Simulation summary

At the optB88-vdW//rev-vdW-DF2 level, P adatoms on Al/Cu-terminated η2-CuAl(001), axes b < c < a (surface cell area 1.23 nm²) (remark: not checked against measurements; the surface itself rearranges; lies above a mixture of thinner and denser layers in rev-vdW-DF2; may be far too high, as forms that rebuild the surface were set aside) shows a mean reaction energy per adsorbate for forming the adlayer from PH₃(g) and H₂(g), at 12.2 nm⁻² of -0.48 eV. According to rev-vdW-DF2, NH₂ adlayer on Al-terminated NiAl(100) (surface cell area 1.0 nm²) (remark: not checked against measurements; a forced packing, past saturation) has a mean reaction energy per adsorbate for forming the adlayer from NH₃(g) and H₂(g), at 16.1 nm⁻² of -0.20 eV.